Simulation summary

GaP₀.₂₅As₀.₇₅/Ga₀.₈₁₂₅Al₀.₁₈₇₅As, (001) orientation, at the in-plane lattice constant of GaAs by HSE06+SOC -> conduction band step from GaP0.25As0.75 to Ga0.8125Al0.1875As -0.0128 eV, valence band step from Ga0.8125Al0.1875As to GaP0.25As0.75 0.0405 eV, computed bandgap of GaP0.25As0.75 1.51 eV, computed bandgap of Ga0.8125Al0.1875As 1.53 eV
AlSb₀.₁₂₅As₀.₈₇₅/aluminum arsenide, (110) orientation, at the in-plane lattice constant of GaAs by HSE06+SOC -> conduction band step from AlSb0.125As0.875 to AlAs 0.0547 eV, valence band step from AlAs to AlSb0.125As0.875 0.315 eV, computed bandgap of AlSb0.125As0.875 1.60 eV, computed bandgap of AlAs 1.97 eV
Zn0.875Mg0.125Se0.125Te0.875/Cd0.8125Mg0.1875S0.1875Se0.8125 on InP(001) by HSE06+SOC -> conduction band step from Zn₀.₈₇₅Mg₀.₁₂₅Se₀.₁₂₅Te₀.₈₇₅ to Cd₀.₈₁₂₅Mg₀.₁₈₇₅S₀.₁₈₇₅Se₀.₈₁₂₅ -1.19 eV, valence band step from Cd₀.₈₁₂₅Mg₀.₁₈₇₅S₀.₁₈₇₅Se₀.₈₁₂₅ to Zn₀.₈₇₅Mg₀.₁₂₅Se₀.₁₂₅Te₀.₈₇₅ 1.01 eV, computed bandgap of Zn₀.₈₇₅Mg₀.₁₂₅Se₀.₁₂₅Te₀.₈₇₅ 1.99 eV, computed bandgap of Cd₀.₈₁₂₅Mg₀.₁₈₇₅S₀.₁₈₇₅Se₀.₈₁₂₅ 1.81 eV
strontium hafnate/lead hafnate, (001) orientation, at the in-plane lattice constant of KTaO₃ by a dielectric-dependent hybrid+SOC (remark: this method failed a lab check: barrier for electrons) -> conduction band step from SrHfO₃ to PbHfO₃ -2.06 eV
gallium phosphide/zinc sulfide, (110) orientation, at the in-plane lattice constant of GaP by HSE06+SOC (remark: this method failed a lab check: barrier for electrons) -> conduction band step from GaP to ZnS -0.0287 eV
Ga₀.₉₃₇₅In₀.₀₆₂₅As/Al₀.₆₂₅Ga₀.₃₇₅As₀.₇₅Sb₀.₂₅, (001) orientation, at the in-plane lattice constant of GaAs by HSE06+SOC -> conduction band step from Ga0.9375In0.0625As to Al0.625Ga0.375As0.75Sb0.25 0.312 eV, valence band step from Al0.625Ga0.375As0.75Sb0.25 to Ga0.9375In0.0625As -0.0842 eV, computed bandgap of Ga0.9375In0.0625As 1.19 eV, computed bandgap of Al₀.₆₂₅Ga₀.₃₇₅As₀.₇₅Sb₀.₂₅ 1.42 eV
β-Al0.75In0.25GaO3/β-Ga2O3 on β-Ga2O3(−201) by a dielectric-dependent hybrid+SOC -> conduction band step from β-Al₀.₇₅In₀.₂₅GaO₃ to β-Ga₂O₃ -0.544 eV, computed bandgap of β-Al₀.₇₅In₀.₂₅GaO₃ 5.53 eV, computed bandgap of β-Ga₂O₃ 5.05 eV
GaSb₀.₅₆₂₅As₀.₄₃₇₅/InSb₀.₀₆₂₅As₀.₉₃₇₅, (110) orientation, at the in-plane lattice constant of GaSb by HSE06+SOC -> conduction band step from GaSb0.5625As0.4375 to InSb0.0625As0.9375 -0.271 eV, valence band step from InSb0.0625As0.9375 to GaSb0.5625As0.4375 0.417 eV, computed bandgap of GaSb0.5625As0.4375 0.0642 eV, computed bandgap of InSb0.0625As0.9375 0.209 eV
Ga₀.₂₅Al₀.₇₅N/Ga₀.₇₅Al₀.₂₅N, (0001) orientation, at the in-plane lattice constant of AlN by HSE06+SOC -> conduction band step from Ga0.25Al0.75N to Ga0.75Al0.25N -0.668 eV, computed bandgap of Ga0.25Al0.75N 5.04 eV, computed bandgap of Ga0.75Al0.25N 3.86 eV
Ga₀.₈₇₅Al₀.₁₂₅N/In₀.₁₂₅Al₀.₃₇₅Ga₀.₅N, (0001) orientation, at the in-plane lattice constant of AlN by HSE06+SOC -> conduction band step from Ga0.875Al0.125N to In0.125Al0.375Ga0.5N -0.183 eV, computed bandgap of Ga0.875Al0.125N 3.58 eV
AlP0.75As0.25/aluminum phosphide, (001) orientation, at the in-plane lattice constant of AlP0.75As0.25 by HSE06+SOC -> conduction band step from AlP0.75As0.25 to AlP -0.106 eV, valence band step from AlP to AlP0.75As0.25 0.148 eV, computed bandgap of AlP0.75As0.25 2.11 eV, computed bandgap of AlP 2.15 eV
GaSb0.875As0.125/GaSb0.4375As0.5625, (001) orientation, at the in-plane lattice constant of GaSb0.4375As0.5625 by HSE06+SOC -> conduction band step from GaSb0.875As0.125 to GaSb0.4375As0.5625 -0.347 eV, valence band step from GaSb0.4375As0.5625 to GaSb0.875As0.125 0.427 eV, computed bandgap of GaSb0.875As0.125 0.679 eV, computed bandgap of GaSb0.4375As0.5625 0.758 eV
cadmium selenide/Cd₀.₄₃₇₅Zn₀.₅₆₂₅Te, (001) orientation, at the in-plane lattice constant of ZnTe by HSE06+SOC -> conduction band step from CdSe to Cd0.4375Zn0.5625Te 1.06 eV, valence band step from Cd0.4375Zn0.5625Te to CdSe -0.884 eV, computed bandgap of CdSe 1.38 eV, computed bandgap of Cd0.4375Zn0.5625Te 1.56 eV
Ga0.4375Al0.5625P/AlP0.875As0.125, (001) orientation, at the in-plane lattice constant of Ga0.4375Al0.5625P by HSE06+SOC -> conduction band step from Ga0.4375Al0.5625P to AlP0.875As0.125 -0.271 eV, valence band step from AlP0.875As0.125 to Ga0.4375Al0.5625P 0.139 eV, computed bandgap of Ga0.4375Al0.5625P 2.24 eV, computed bandgap of AlP0.875As0.125 2.10 eV
Hg₀.₁₂₅Cd₀.₈₇₅Se₀.₁₂₅Te₀.₈₇₅/Mg₀.₆₈₇₅Hg₀.₃₁₂₅Te, (001) orientation, at the in-plane lattice constant of Zn₀.₁₈₇₅Cd₀.₈₁₂₅Te by HSE06+SOC -> conduction band step from Hg0.125Cd0.875Se0.125Te0.875 to Mg0.6875Hg0.3125Te 0.411 eV, valence band step from Mg0.6875Hg0.3125Te to Hg0.125Cd0.875Se0.125Te0.875 0.264 eV, computed bandgap of Hg₀.₁₂₅Cd₀.₈₇₅Se₀.₁₂₅Te₀.₈₇₅ 0.937 eV, computed bandgap of Mg0.6875Hg0.3125Te 1.61 eV
Cd₀.₈₁₂₅Zn₀.₁₈₇₅Se/Zn₀.₃₇₅Cd₀.₂₅Mg₀.₃₇₅S₀.₀₆₂₅Se₀.₈₁₂₅Te₀.₁₂₅, (001) orientation, at the in-plane lattice constant of InP by HSE06+SOC -> conduction band step from Cd0.8125Zn0.1875Se to Zn0.375Cd0.25Mg0.375S0.0625Se0.8125Te0.125 0.616 eV, valence band step from Zn0.375Cd0.25Mg0.375S0.0625Se0.8125Te0.125 to Cd0.8125Zn0.1875Se 0.0340 eV, computed bandgap of Cd0.8125Zn0.1875Se 1.46 eV, computed bandgap of Zn₀.₃₇₅Cd₀.₂₅Mg₀.₃₇₅S₀.₀₆₂₅Se₀.₈₁₂₅Te₀.₁₂₅ 2.11 eV
K0.5Ag0.5TaO3/PbTiO3 on SrTiO3(001) by a dielectric-dependent hybrid+SOC (remark: this method failed a lab check: barrier for electrons) -> conduction band step from K₀.₅Ag₀.₅TaO₃ to PbTiO₃ -0.261 eV
InAs0.1875P0.6875Sb0.125/InAs on AlP0.3125Sb0.6875(001) by HSE06+SOC -> conduction band step from InAs₀.₁₈₇₅P₀.₆₈₇₅Sb₀.₁₂₅ to InAs -0.293 eV, valence band step from InAs to InAs₀.₁₈₇₅P₀.₆₈₇₅Sb₀.₁₂₅ -0.143 eV, computed bandgap of InAs₀.₁₈₇₅P₀.₆₈₇₅Sb₀.₁₂₅ 0.754 eV, computed bandgap of InAs 0.318 eV
germanium/AlP₀.₀₆₂₅As₀.₉₃₇₅, (110) orientation, at the in-plane lattice constant of Ge by HSE06+SOC (remark: this method failed a lab check: barrier for electrons) -> conduction band step from Ge to AlP0.0625As0.9375 -0.0248 eV
silver niobate/BiSc₀.₇₅Al₀.₂₅O₃, (001) orientation, at the in-plane lattice constant of LaAl₀.₇₅Sc₀.₂₅O₃ by a dielectric-dependent hybrid+SOC (remark: this method failed a lab check: barrier for electrons) -> conduction band step from AgNbO3 to BiSc0.75Al0.25O3 1.40 eV
Al0.9375Ga0.0625Sb/GaSb on GaSb(110) by HSE06+SOC -> conduction band step from Al₀.₉₃₇₅Ga₀.₀₆₂₅Sb to GaSb -0.411 eV, valence band step from GaSb to Al₀.₉₃₇₅Ga₀.₀₆₂₅Sb -0.395 eV, computed bandgap of Al₀.₉₃₇₅Ga₀.₀₆₂₅Sb 1.40 eV, computed bandgap of GaSb 0.593 eV
cadmium selenide/Mg₀.₄₃₇₅Cd₀.₅₆₂₅Se, (001) orientation, at the in-plane lattice constant of Zn₀.₁₂₅Cd₀.₈₇₅Se by HSE06+SOC -> conduction band step from CdSe to Mg0.4375Cd0.5625Se 0.502 eV, valence band step from Mg0.4375Cd0.5625Se to CdSe 0.330 eV, computed bandgap of CdSe 1.37 eV, computed bandgap of Mg0.4375Cd0.5625Se 2.21 eV
Ca₀.₅Sr₀.₅ZrO₃/Y₀.₅La₀.₅ScO₃, (001) orientation, at the in-plane lattice constant of KNbO₃ by a dielectric-dependent hybrid+SOC (remark: this method failed a lab check: barrier for electrons) -> conduction band step from Ca0.5Sr0.5ZrO3 to Y0.5La0.5ScO3 0.906 eV
SrTi₀.₇₅Sn₀.₂₅O₃/potassium tantalate, (001) orientation, at the in-plane lattice constant of SrTiO₃ by a dielectric-dependent hybrid+SOC (remark: this method failed a lab check: barrier for electrons) -> conduction band step from SrTi0.75Sn0.25O3 to KTaO3 -0.192 eV